{"compound": "Sb₅O₇I", "space_group": "P6̄2c, #190", "method": "r2SCAN+rVV10", "electron effective mass [electron masses]": 0.71}
{"compound": "KAsH₂", "space_group": "Pmmn, #59", "method": "DFT-r2SCAN", "electron effective mass [electron masses]": 0.47}
{"compound": "TiMgTeO₆", "space_group": "P3̄1c, #163", "method": "DFT-r2SCAN", "electron effective mass [electron masses]": 1.20}
{"compound": "Rb₂H₂P₂O₆·2H₂O", "space_group": "P2₁/c, #14", "method": "DFT-r2SCAN", "electron effective mass [electron masses]": 0.90}